Computed values

1. ZnTa₃S₆ (space group P6₃22, No. 182): DFT-r2SCAN magnetic moment 0.00 Bohr magnetons per atom
2. Tl2Ge7S8 (space group P21/c): DFT-HSE06 theoretical lowest direct bandgap 1.17 eV
3. Ba2Ca3Si2N6 (space group P-1): DD-r2SCANH with spin-orbit coupling theoretical VBM–CBM gap 3.76 eV
4. RaO (space group P6₃/mmc, No. 194): DFT-r2SCAN volume per atom 27.4 Å³ per atom
5. BiMg₂InO₆ (space group R3, No. 146), ion: Cu, by: interstitial, directions: 1: HSE06 (on a learned potential's structures, which DFT didn't relax again where its forces were small, with any size correction from that potential's own relaxations, and in HSE06's lattice) E_m (Cu_i, lowest-barrier path, HSE06) 1.42 eV
6. LiCuMgSiSe₄ (space group I4̄, No. 82): r2SCAN+rVV10 volume per atom 22.3 Å³ per atom
7. MnCo₂B (space group Pnma, No. 62): DFT-r2SCAN maximum magnetic moment on an individual atom 3.04 Bohr magnetons, μ_0M 1.76 T, magnitude of the spin polarization at the Fermi level 42 %, energetic preference for ferromagnetism over the lowest-lying alternative ordering 130.1 meV per magnetic atom
8. AgZn₂AlO₄ (space group I4̄2m, No. 121): DFT-r2SCAN magnetic moment 0.00 Bohr magnetons per atom